First-principles data

Ba2SnTiO6 [P4/mmm, No. 123] by GGA-PBE -> density ρ 6.462 g/cm3, mean nearest-neighbor separation 2.194 angstrom, cell length a 5.792 angstrom, lattice parameter c 4.115 angstrom, average distance from the Ba site to its 12 nearest neighbors 2.901 angstrom
TaNbO4 [P21/c, No. 14], +2.4% biaxial strain in the (100) plane by GGA-PBEsol -> mean atomic volume 11.9 Å^3/atom